When one impact of a neutral 15 eV He atom on clean W(100) (incidence: normal, impact parameters: 1.21 Å and 1.58 Å (two first-layer W atoms), slab temperature: 0 K, depth origin: topmost host atom, positive downward) is calculated with r2SCAN molecular dynamics (remark: one trajectory, not a mean), the depth of the projectile (at 18.2 fs) is 0.44 Å, the depth of the projectile (at 22.2 fs) is 0.85 Å, the depth of the projectile (at 28.8 fs) is 0.79 Å, the depth of the projectile (at 38.3 fs) is -0.25 Å, the depth of the projectile (at 44.7 fs) is -1.53 Å and the depth of the projectile (at 50.6 fs) is -2.82 Å.
We ran PBEsol ΔSCF on HSE06 geometries on a Si atom (bonded to 4 C at 1.78 to 1.89 Å; 2.6 Å from the defect's centre; 3.6 Å into the 4H-SiC from the interface at the C face (000-1) of 4H-SiC) at interstitial C (charge 0; spin moment 2 μB; 6.1 Å into the 4H-SiC from the interface at the C face (000-1) of 4H-SiC) in a stack of SiO2/4H-SiC structure with polar interfaces (remark: atoms' shifts narrowly missed their lab check; one small model of the interface; the frozen core made Si's shifts 12% too large in test molecules) and found that its initial-state part of the Si 2p shift (relative to the mean line inside the 4H-SiC without the defect) is -0.33 eV and its final-state (screening) part of the Si 2p shift (relative to the mean line inside the 4H-SiC without the defect) is -0.02 eV.
We ran r2SCAN on the Σ77 (645)[11-2] symmetric tilt grain boundary in CsCl-type IrAl (remark: not checked against measurements) and found that its grain boundary energy is 1.72 J/m² and its excess volume per area is 0.47 Å.
When the gas-phase dissociative electron attachment e⁻ + C5Me5 → C9H12⁻ (SMILES CC1=C(C)C(C)=C(C)[C]1) + CH3 (parent molecule: pentamethylcyclopentadienyl radical) is calculated with B2GP-PLYP-D3(BJ)//ωB97X-D3(BJ) (remark: not checked against measurements), the thermochemical threshold energy at 0 K is 3.06 eV.
When SiH2Cl2 adsorbed on amorphous Al2O3 with 7.2×10¹⁴ OH/cm² (1.11 nm² surface unit cell) is calculated with transition-state theory on r2SCAN+rVV10 (remark: not checked against measurements; includes a surface proton's move; one patch of a glass that a learned potential made; the slab has a lower form), the Arrhenius activation energy of molecular desorption (250 °C) is 0.97 eV, the log10 of the prefactor of molecular desorption in s⁻¹ (250 °C) is 17.5, the log10 of the rate constant of molecular desorption in s⁻¹ (150 °C) is 6.0, the log10 of the rate constant of molecular desorption in s⁻¹ (250 °C) is 8.2, the log10 of the rate constant of molecular desorption in s⁻¹ (350 °C) is 9.7 and the log10 of the rate constant of molecular desorption in s⁻¹ (450 °C) is 10.7.
When an O atom (bonded to 1 In, 2 Ga and 1 Zn; to 1 In and 2 Ga without the defect; 4.00 Å from the defect) at an O vacancy holding two H (charge 0; as two H on metals; the missing O was bonded to 3 Ga; nearest metals Ga at 1.6 Å, Ga at 2.1 Å, Ga at 2.8 Å, Ga at 2.9 Å and Zn at 3.3 Å) in amorphous InGaZnO4 (cooled at 3 K/ps) is calculated with r2SCAN (remark: such values missed their lab check; a learned potential made the glass; includes a lasting rearrangement of the glass), the quadrupole coupling C_Q of ¹⁷O is 3.72 MHz and the field-gradient asymmetry η is 0.28.
We ran scalar-relativistic CCSD(T) on an isolated pair of neutral In and Ir atoms (lowest electronic state found, classical scattering by the repulsive part of the potential, by centre-of-mass energy) (remark: not checked against measurements) and found that its momentum-transfer cross section (at 100 eV) is 5.56 Å² and its momentum-transfer cross section (at 300 eV) is 3.65 Å².
We ran HSE06 on a Ce-for-Mo substitution (CeMo) in 2H-MoS2 and found that its distance from the Ce atom to its nearest neighbour, S (charge -2) is 2.59 Å and its displacement of the Ce atom from the lattice site (charge -2) is 0.01 Å.
When a surface F atom (bonded to Si; 0.5 Å below the surface's top heavy atom; one of 4 alike) of (101) facet of SiO2 in the α-cristobalite phase capped with 4.9 F per nm² is calculated with r2SCAN on r2SCAN+rVV10 geometries, the Bader charge of F (ground state) is -0.83 e and the Bader charge of F (with the core hole, counting its charge) is 0.00 e.
We ran r2SCAN on r2SCAN+rVV10 geometries on one CO molecule in amorphous organosilicate dielectric (SiCOH) with a CH2 bridge fraction of 0.25 (model composition Si32C16O48H32) (most stable location in one simulation box, center-to-nearest-atom distance in undisturbed glass: 3.36 Å, shortest contact: C···H 2.92 Å) (remark: not checked against measurements; the glass is a bond-switching model) and found that its solution energy (from the free gas, negative if bound) is -0.12 eV.
When orthorhombic Pbca (antipolar) HfO2 doped with Si at a 3.12% cation-site fraction and made O-deficient by uncompensated vacancies on 1.56% of O sites (stress-free, Hf31SiO63 SQS supercell, one configuration) is calculated with HSE06 on r2SCAN+rVV10 geometries (remark: not checked against measurements), the highest filled level relative to the polar Pca21 phase's (aligned at the anions) is -1.25 eV and the lowest empty level relative to the polar Pca21 phase's (aligned at the anions) is -0.38 eV.
When Hf interstitial migration in diamond cubic Si (path: the lowest for long-range travel, charge 0) is calculated with PBEsol (remark: a change of spin could lower the barrier; the same calculation in r2SCAN missed its lab check), the lowest principal value of the saddle's elastic dipole less the ground state's orientation average (positive if it expands the crystal) is -4.1 eV, the middle principal value of the saddle's elastic dipole less the ground state's orientation average (positive if it expands the crystal) is 6.2 eV and the highest principal value of the saddle's elastic dipole less the ground state's orientation average (positive if it expands the crystal) is 14.3 eV.
When a full inhibitor layer of 3-hexyne (bound by hexyne + H* → C6H11*) on amorphous Ta2O5 with 4.7 OH per nm² (1.27 nm² cell, 3.1 molecules per nm²) is calculated with r2SCAN+rVV10 (remark: one patch of a glass that a learned potential made; the slab has a lower form; this layer may not form), the highest occupied level of the slab (relative to vacuum) is -4.74 eV and the lowest unoccupied level of the slab (relative to vacuum) is -2.55 eV.
When an O atom (bonded to 4 Ga; 2.88 Å from the defect) at an O vacancy holding two H (charge +2; as one H on metal and a hydroxyl; the missing O was bonded to 3 Ga; nearest metals Ga at 1.8 Å, Ga at 1.9 Å, Ga at 2.4 Å, Ga at 3.1 Å and Ga at 3.5 Å) in a-Ga2O3 is calculated with r2SCAN (remark: such values missed their lab check; a learned potential made the glass), the quadrupole coupling C_Q of ¹⁷O is -1.85 MHz and the field-gradient asymmetry η is 0.34.
When OH adsorbed on Co/Si-terminated CoSi(100) (1.17 nm² surface supercell) is calculated with optB88-vdW//rev-vdW-DF2 (remark: not checked against measurements), the mean formation energy per adsorbate (0.9 per nm², against H2O(g) and H2(g)) is -0.91 eV, the mean formation energy per adsorbate (3.4 per nm², against H2O(g) and H2(g)) is -0.89 eV and the mean formation energy per adsorbate (5.1 per nm², against H2O(g) and H2(g)) is -0.86 eV.
When a Mo-vacancy complex (MoTa–VTa) in body-centered cubic Ta (in the energetically most favorable arrangement on its migration route) is calculated with PBEsol (remark: this method missed its lab check), the lowest principal value of the elastic dipole (positive if it expands the crystal) is -14.0 eV, the middle principal value of the elastic dipole (positive if it expands the crystal) is -13.1 eV and the highest principal value of the elastic dipole (positive if it expands the crystal) is -13.1 eV.